compound & space group & system & functional & remark & calculated smallest valence-to-conduction band gap at the same k-point [eV] \\
\hline
Ta3NbO10 & #8 & - & evGW0@r2SCAN & - & 3.403 \\
MgAgAlSe3 & Cm & - & GW (G0W0@HSE06) & - & 2.479 \\
stannite-type CZTS & - & ε_[110] = +1.5%, uniaxial & HSE03 & - & 1.050 \\
MgCePd2P2 & #164 & constrained to the MgCeNi2P2 lattice & r²SCAN & doubtful: the gap is so narrow that the bands may be crossed or inverted & 0.116 \\